First-principles data

HSE06 on r2SCAN+rVV10 geometries predicts that ZnO in the flat-layer P6_3/mmc-type hexagonal structure (planarity imposed), with Na on 8.33% and Y on 8.33% of cation sites (zero stress, one Zn₄₀Na₄Y₄O₄₈ special quasirandom structure (SQS)) (remark: not checked against measurements) has a highest filled level relative to the wurtzite phase's (aligned at the anions) of 0.00 eV and a lowest empty level relative to the wurtzite phase's (aligned at the anions) of 0.01 eV.

r2SCAN on HSE06 geometries predicts that the La(Al)-La(Al) associate in α-Al₂O₃ (R3̄c, No. 167) (charge +1, spin 1/2, about C1 symmetry, nucleus: O with 2 Al at 1.88 to 1.94 Å and 2 La at 2.20 to 2.41 Å, 2.16 Å from the atom with the most spin) (remark: in a test radical the isotropic part was over 25% off the all-electron value) has an isotropic ¹⁷O hyperfine coupling a of -75.3 MHz and an axial ¹⁷O hyperfine coupling b (A∥ = a + 2b) of -60.2 MHz.

BEEF-vdW on rescaled rev-vdW-DF2 geometries predicts that inward diffusion of C at the Mo(111) surface (1.9 C atoms/nm², from its most stable site up to 2.15 Å deep to that 2.15 to 4.3 Å deep) (remark: the same calculation in rev-vdW-DF2 missed its lab check) has an overall barrier (without zero-point energy) of 1.62 eV.

r2SCAN on r2SCAN+rVV10 cells predicts that non-crystalline Zn₂SiO₄ (remark: a learned potential made the glass) has a static dielectric constant of 9.92 and an electronic dielectric constant of 3.15.